Calculated properties

Q: What does r2SCAN+rVV10 give for NaAg2TaS4 (space group I-42m, No. 121)?
A: The theoretical least direct gap with spin-orbit coupling is 1.61 eV.